First-principles data

amorphous In-Ga-Zn oxide (In:Ga:Zn = 2:1:3), O atom (bonded to 4 Zn at 1.92 to 2.05 Å), defect-free, quenched sample 6 by r2SCAN meta-GGA (remark: such values missed their lab check; a learned potential made the glass) → ¹⁷O NMR quadrupolar coupling parameter C_Q 2.56 MHz, asymmetry η$_{Q}$ of the quadrupole coupling tensor 0.79
gaseous GeCl3(acac), name: (acetylacetonato)trichlorogermane by G0W0@ωB97X-D3(BJ)//ωB97X-D3(BJ) → negative of the energy of occupied level 1 relative to vacuum, counted from the highest, degenerate levels grouped 10.0 eV, negative of the energy of occupied level 2 relative to vacuum, counted from the highest, degenerate levels grouped 10.7 eV, negative of the energy of occupied level 3 relative to vacuum, counted from the highest, degenerate levels grouped 11.1 eV, negative of the energy of occupied level 4 relative to vacuum, counted from the highest, degenerate levels grouped 11.4 eV, negative of the energy of occupied level 5 relative to vacuum, counted from the highest, degenerate levels grouped 11.6 eV, negative of the energy of occupied level 6 relative to vacuum, counted from the highest, degenerate levels grouped 11.9 eV
amorphous gallium-zinc oxide (1:1 Ga:Zn), O atom (bonded to 1 Ga and 2 Zn; 3.98 Å from the defect) at an O vacancy (charge +2; the missing O was bonded to 2 Ga and 1 Zn; nearest metals Ga at 1.8 Å, Zn at 2.5 Å, Ga at 2.6 Å, Ga at 2.7 Å and Ga at 3.4 Å) by HSE06 on r²SCAN geometries (remark: such values missed their lab check; a learned potential made the glass; includes a lasting rearrangement of the glass) → ¹⁷O NMR quadrupolar coupling parameter C_Q -4.72 MHz
the reaction Ru(cymene)(chd)* → Ru(cyclo[CH2CHCHCHCHCH])(cymene)* + H* on Ru(10-15) precovered with 0.6 cymene per nm², 1.69 nm² cell, chd: 1,3-cyclohexadiene, cymene: p-cymene by rev-vdW-DF2 (remark: this method missed its lab check on clean surfaces' barriers; an adsorbate's ring lies on the surface, and has nearly left its metal; it may split as it lands; the barrier may be far too high, as the path may not begin at the reactant's lowest pose; the layer rearranges into a higher form than its reference, and a lower one may exist; the search may have missed a lower arrangement of the layer) → E$_{TS}$ − E$_{IS}$, with the adsorbed reactant as initial state 0.54 eV
the first transition state in the aqueous cleavage of the Si-O bond of Si(OH)3-OH by OH⁻, 1 further explicit water, etchant at 1 mol/L, associative path; at this point: Si-O forms and H transfer by B3LYP-D4/C-PCM → Si–O(leaving group) distance 1.661 Å, magnitude of the unstable-mode frequency 217 cm-1, Si-O distance (forming bond) 2.358 Å, entering group–reaction centre–leaving group angle 77 deg
Al2O3 on GaN(0001), Ga atom (bonded to 4 N at 1.85 to 1.98 Å; 3.1 Å from the defect's centre; 4.2 Å into the GaN from the interface at the N face (000-1) of GaN) at a Ga vacancy (charge -2; spin moment 1 μB; 4.2 Å into the GaN from the interface at the N face (000-1) of GaN) in a stack by r²SCAN ΔSCF on HSE06 geometries (remark: atoms' shifts narrowly missed their lab check; one small model of the interface; the glass has partly ordered; the mean of any spin-split line) → ΔBE(Ga 2p) vs. the interior average of defect-free GaN -1.08 eV
HCOOH* dissociation to CHOH* + O* on (CH$_{3}$)$_{3}$CN/Mo(110) with 1.7 (CH$_{3}$)$_{3}$CN species/nm², lateral cell area: 1.75 nm² by optB88-vdW//rev-vdW-DF2 (remark: the same calculation in rev-vdW-DF2 missed its lab check on clean surfaces' barriers) → E$_{TS}$ − E$_{IS}$, with the adsorbed reactant as initial state 0.39 eV, reverse barrier referenced to the products adsorbed separately 1.55 eV
monoclinic ZrO2 [P21/c], Cu on Zr's site, net spin 3 μB at charge +2 and 2 μB at charge +1 by HSE06 hybrid DFT (remark: the same atoms are lower as another defect; the spin is unsure; the host also self-traps holes; from an extrapolated curve; such barriers missed their lab check, and real ones can be far lower) → classical hole capture barrier at charge +1 from the configuration coordinate diagram 0.14 eV, hole capture barrier from Marcus theory (initial charge state +1) 0.15 eV
diamond-cubic Ge [Fd-3m], Be on Ge's site, in its lowest form at each charge by r2SCAN meta-GGA → trace of the relaxation volume tensor for q = -2, E$_{F}$ at the VBM -10.1 Å³, relaxation volume (charge state -2, electron reservoir at the CBM) -25.0 Å³, strain derivative of the defect formation energy, dE_f/dε, for biaxial tension in the (001) plane, q = -2, E$_{F}$ at the VBM 59 meV/%, strain coefficient of the formation energy for uniaxial stress along [110], tension positive, charge state q = -2, E$_{F}$ = VBM 29 meV/%
reaction H2* → 2 H* on Al-terminated γ-TiAl(110) precovered with 7.3 I per nm², lateral cell area: 1.37 nm² by harmonic transition-state theory on rev-vdW-DF2 (remark: this method missed its lab check on clean surfaces' barriers; the surface itself rearranges; the layer rearranges into a lower form than its reference; an adsorbed state may be short-lived; counts from the reactant's rearranged layer; the search may have missed a lower arrangement of the layer; may include a further rebuilding of the surface; the saddle is mainly another motion than the bond's breaking) → log10(k$_{1}$/s⁻¹), forward step, T = 200 °C 1.8, log10(k$_{1}$/s⁻¹), forward step, T = 300 °C 3.3, log10(k$_{1}$/s⁻¹), forward step, T = 400 °C 4.3, log₁₀(k_−1/s⁻¹), reverse step, per site with θ = 1 for each reacting adsorbate, T = 300 °C -9.9
amorphous indium-gallium oxide (3:1 In:Ga), O atom (bonded to 2 In and 1 Ga; 3.48 Å from the defect) at an O vacancy holding one H (charge +1; as H on metal; the missing O was bonded to 4 In; nearest metals In at 2.0 Å, In at 2.2 Å, In at 2.4 Å, In at 2.6 Å and In at 3.3 Å) by r2SCAN meta-GGA (remark: not checked against measurements; a learned potential made the glass; without the cell's charged background, about 0.2 eV higher per unit of positive charge; with the core hole its sign may differ) → initial-state O 1s binding energy relative to the average for oxygen in the defect-free film -0.11 eV, initial-state O 1s core-level binding energy shift relative to the same atom in the defect-free structure 0.09 eV
7 atomic layers of N-terminated rocksalt TaN(111) between CsCl-type IrAl(110) leads, bottom-up layer order, 8:12:8 surface meshes in the common cell, largest strain 3.2%, in-plane misorientation of close-packed rows 7° between layers 1 and 2 and 7° between layers 2 and 3 by LAK + Landauer transport (remark: the same calculation in r2SCAN missed its lab check on sharp joins of pure metals; an idealized interface; a form of nearly equal energy has another resistance; a layer is distorted or partly rebuilt; may not be converged; tunneling, so only an order of magnitude) → specific resistance (resistance × area) 2400 fΩ m², electron reflection coefficient R (mean) 99.8 %, area-normalized Landauer conductance 0.0004159 ×10¹⁵ S/m²
amorphous SiO$_{2}$ bearing OH, in a rearranged configuration, recoil ejection of Si from the surface, kick along the outward normal to the Si atom and not to its ligands, which has 4 Si-O bonds to the surface or its ligands and lies 2.57 Å below the highest atom, 1.45 nm² cell at 0 K by r²SCAN molecular dynamics (remark: not checked against measurements; a learned potential made the glass) → estimated outward translational kinetic energy of emitted Si(OH) far from the surface, given a recoil of 29.8 eV 3.68 eV
amorphous In-Ga-Zn oxide (In:Ga:Zn = 1:1:2), O atom (bonded to 4 Zn; 3.33 Å from the defect) at interstitial H (charge -1; as a hydroxyl; nearest metals Zn at 2.4 Å, Zn at 2.5 Å, Zn at 2.5 Å, Ga at 2.5 Å and Zn at 2.9 Å) by HSE06 on r²SCAN geometries (remark: such values missed their lab check; a learned potential made the glass; it may ionize in a larger cell; metals trap two of the electrons, and in HSE06 such forms are almost never as stable as charge +1) → ¹⁷O NMR quadrupolar coupling parameter C_Q 1.70 MHz
galena (lead sulfide) [Fm$\bar{3}$m, cubic], Ni in an interstitial position (Ni$_{\mathrm{i}}$) by HSE06 hybrid DFT (remark: a lower state may be missing; spin-orbit coupling matters here, and is left out; less sure for a partly filled d or f shell; this method missed its lab check) → (1+/0) CTL above the VBM 0.71 eV, (1+/0) CTL below the CBM 0.09 eV [experiment: PbS (Fm-3m): defect level below the conduction band = 0.03 eV (for Ni, donor, interstitial, Hall effect)]
ordered ZnSe$_{0.25}$S$_{0.75}$ [P$\bar{4}$3m, cubic], Er on the Zn site (Er$_{\mathrm{Zn}}$), ordered structure, atoms exchanged with the bulk elements by rev-vdW-DF2 with HSE06 band edges (remark: the guest's 4f shell is frozen; not checked against measurements) → midgap formation energy -1.53 eV, thermodynamically stable charge state at E$_{F}$ = E$_{VBM}$ + E$_{g}$/2 1 e
2H-tungsten diselenide [P6$_{3}$/mmc, hexagonal], Nb on the W site paired with a Se vacancy (Nb$_{\mathrm{W}}$–V$_{\mathrm{Se}}$), 2H polytype, at the measured lattice, charge -1, atom: Nb with 5 Se at 2.54 to 2.57 Å and 4 W at 3.11 to 3.27 Å, part of the defect by r2SCAN meta-GGA → ground-state Bader charge of Nb 1.32 e
gas-phase electron-impact dissociative ionization e + TeH(NiPr$_{2}$) → Te(NiPr$_{2}$)⁺ + H + 2e by B2GP-PLYP-D3(BJ)//ωB97X-D3(BJ) (remark: not checked against measurements; a ground state's spin is unsure) → thermochemical onset at 0 K 9.36 eV
amorphous In-Ga-Zn oxide (In:Ga:Zn = 2:1:1), O atom (bonded to 1 In, 1 Ga and 2 Zn; 3.90 Å from the defect) at interstitial H (charge -1; as a hydroxyl; nearest metals Ga at 2.2 Å, Zn at 2.3 Å, In at 2.4 Å, In at 3.0 Å and In at 3.0 Å) by r2SCAN meta-GGA (remark: such values missed their lab check; a learned potential made the glass; it may ionize in a larger cell; metals trap two of the electrons, and in HSE06 such forms are almost never as stable as charge +1) → ¹⁷O NMR quadrupolar coupling parameter C_Q 3.42 MHz, asymmetry η$_{Q}$ of the quadrupole coupling tensor 0.32
ordered Hf$_{0.5}$Zr$_{0.5}$O$_{2}$ [Pc, monoclinic], C on the O site (C$_{\mathrm{O}}$), initially on an O site coordinated by 2 Hf + 2 Zr (mean bond 2.19 Å), after trapping an electron on an O site with 2 Hf + 2 Zr (mean bond 2.19 Å), magnetic moment 0 μB for q = +4 and 1 μB for q = +3, q = +3 in its metastable geometry by r2SCAN meta-GGA (remark: it has rearranged away from the named sites; the carrier changes its orbital on the way; the host also self-traps holes; such barriers missed their lab check, and real ones can be far lower) → classical hole capture barrier at charge +3 from the configuration coordinate diagram 1.59 eV
α-alumina [R$\bar{3}$c, rhombohedral], C on the O site (C$_{\mathrm{O}}$), net magnetization 1 μB (q = -1), 0 μB (q = -2), metastable geometry for q = -2 by DD-r²SCAN (remark: such values missed their lab check) → energy released on relaxing charge state -1 from the equilibrium geometry of charge state -2 to its own 1.39 eV, Huang–Rhys factor S for relaxation in charge state -1 from the geometry of charge state -2 18, effective phonon energy at charge -1, -1/-2 configuration coordinate 69 meV, energy released on relaxing charge state -2 from the equilibrium geometry of charge state -1 to its own 1.37 eV, Huang–Rhys factor S for relaxation in charge state -2 from the geometry of charge state -1 18, effective phonon energy at charge -2, -1/-2 configuration coordinate 69 meV
the aqueous oxidation of the Si-Ge bond of SiH2(GeH3)-GeH3 (a cluster model of SiGe) by HO2⁻, no further explicit waters, etchant at 1 mol/L, an alternative to the lowest path found, multistep oxidation by DLPNO-CCSD(T)/CBS//B3LYP-D4 plus ωB97M-V/SMD solvation (remark: this method missed its lab check; rough, as a constrained structure stands in for a saddle; with so few waters the barrier may be far off; ωB97M-V's barriers for Ge and SiGe are far above those from measured etch rates) → activation free energy at 25 °C (largest rise from the reactants or any earlier minimum) 37.8 kJ/mol
zinc telluride (ZnTe), P on the Zn site (P$_{\mathrm{Zn}}$), 1E20 defects/cc, defect charge +1, free-carrier scattering off by r²SCAN + T-matrix and Boltzmann transport (remark: this method missed its lab check on dopants that give free carriers) → lattice thermal conductivity at 300 K with defect scattering from the mass difference only 17.4 W m⁻¹ K⁻¹
TiTaN2 [I41/amd], interstitial H, under 1 bar of H2, if no compound forms by RPBE on rescaled r²SCAN geometries (remark: not checked against measurements; the real crystal is probably full of vacancies, unlike this ideal one) → log₁₀ solubility of H (H/host atomic ratio) at 100 °C -35.7, log₁₀ solubility of H (H/host atomic ratio) at 400 °C -21.4, log₁₀ solubility of H (H/host atomic ratio) at 800 °C -14.9